{"formula": "TaRhP", "sg": "P31m", "case": "point defect C_i^0, supercell size: 27 atoms, reference: pure elements", "xc": "DFT-HSE06", "remark": "doubtful: it includes the strain energy of another functional's geometry", "formation enthalpy [eV]": 2.00}
{"formula": "MgLaGa2Al", "sg": "I-4m2", "case": "(100) surface, 10.8 Å film", "xc": "DFT-r2SCAN", "average nearest-neighbor distance ⟨dNN⟩ [angstrom]": 2.727, "distance between the top and bottom atomic planes of the slab [angstrom]": 9.315, "smallest interatomic separation [angstrom]": 2.498}